Crystal	Space group	Case	experiment	Theory	Remark	Heat of formation [eV/atom]
Pb3Zn3S2Te4	P4mm	-	-	r2SCAN	-	-0.31
post-perovskite magnesium metasilicate	-	-	MgSiO3 (enstatite, Pbca): formation enthalpy = -1550 kJ/mol (298 K)	r²SCAN+D3(BJ)	doubtful: it includes the strain energy of another functional's geometry	-2.84
Ti5NbC3	P31m	-	-	PET-OMAD-S (machine-learned potential)	-	-0.69
Ga2AlN2Sb	P63mc	-	-	HSE06+D3(BJ)	doubtful: it includes the strain energy of another functional's geometry	-0.30
Sr2LaNbO6	C2/m	-	-	r2SCAN	-	-3.33
triclinic ordered MoSe1.5Te0.5	P-1, No. 2	P-1-type order, 46% pairs of dissimilar atoms	-	optB88-vdW	doubtful: it includes the strain energy of another functional's geometry	-0.48
tetragonal V3Cr2Al	P4/mmm, No. 123	-	-	PET-OMat-S (machine-learned potential)	-	-0.12
cubic Au3Sn	Fm-3m, No. 225	-	-	r2SCAN	-	0.03